Q: What does DFT-PBEsol give for CrHf2Pd (space group Fm-3m)?
A: The incompressibility is 170 GPa.

Q: What does DFT-r2SCAN give for Bi2CdSn (space group Pmmn, orthorhombic)?
A: The density ρ is 9.159 g/cc, the avg. NN distance r_NN is 3.111 angstrom, the lattice parameter a is 3.334 angstrom, the lattice parameter b is 6.220 angstrom, the unit cell dimension c is 11.35 angstrom and the mean Cd-site bond distance (CN = 8) is 3.235 angstrom.

Task: estimate the DFT-PBEsol result for AgF6Sb (space group Fm-3m, cubic).
Answer: incompressibility 33 GPa

Task: estimate the SCAN result for HgPb3Se4 (space group P1, triclinic) (remark: doubtful).
Answer: hole eff. mass (directional harmonic avg.) 0.172 m_e

Q: What does DFT-PBEsol give for Ca2CdO2I2 (space group C2/m)?
A: The hole eff. mass (directional harmonic avg.) is 0.591 m_e and the median optical transition energy E_med is 6.135 eV.

Experimentally, O2Zr (phase not stated) has a band gap of 5.8 eV (gate oxide).
Q: What does B3LYP give for rutile-type O2Zr (space group P4_2/mnm, tetragonal)?
A: The theoretical band gap is 5.48 eV.

Q: What does DFT-r2SCAN give for CPbZr2 (space group P6_3/mmc, hexagonal)?
A: The volume per atom is 18.7 Å3/atom.

Task: estimate the PET-OMat-S (machine-learned potential) result for IrNi5Pd (space group Imm2, orthorhombic).
Answer: ΔE_f 0.07 eV per atom

Task: estimate the r²SCAN+D3(BJ) result for Cs3H2F (space group I4/mmm).
Answer: theoretical minimum vertical band gap 2.983 eV

Q: What does r²SCAN+rVV10 give for O2PbS2SrZn2 (space group P3m1, trigonal)?
A: The median optical transition energy E_med is 6.236 eV.

Q: What does AM05 give for Au4TeSe5 (space group I4/m) (on the lattice of Ag4TeSe5)?
A: The theoretical band gap is 0.00 eV.

Q: What does DFT-r2SCAN give for Cl6CsHgTl (space group P312, trigonal)?
A: The elastic stiffness c33 is 15.61 GPa, the elastic stiffness c44 is 5.83 GPa, the polycrystalline Poisson's ratio ν (Hill average) is 0.381, the polycrystalline longitudinal sound velocity is 2.305 km/s, the speed of sound (shear waves, polycrystal) is 1.010 km/s and the Debye temperature from elastic constants is 103.5 K.

Q: What does PET-OMAD-S (machine-learned potential) give for As7BGa5In (space group R3m, rhombohedral)?
A: The ΔE_f is -0.14 eV per atom.

Q: What does DD-RSH-CAM give for C6H2Br4 (space group P21/c)?
A: The theoretical band gap is 5.73 eV.

Q: What does HLE17 give for ordered Hg0.25Cd0.75Se0.25Te0.75 (space group Cm, monoclinic)?
A: The m_e* is 0.08 m_e.

Q: What does r²SCAN-L give for BMn2 (space group Fddd, orthorhombic) (shear strain of +2.4% between the [001] and [100] directions)?
A: The mean density of states in a window of roughly ±0.4 eV centred on E_F is 0.996 states/eV per atom.